Computed values

When Cd4 Sc1 Zr3 (I4mm) is calculated with DFT (PBEsol), the density of states within about 0.2 eV of the Fermi level is 0.572 states/eV per atom, the shear modulus (Hill average) is 38.84 GPa, the Young's modulus (Hill average) is 101.2 GPa, the elastic constant C11 is 116.3 GPa, the elastic constant C12 is 60.29 GPa and the elastic constant C13 is 75.26 GPa.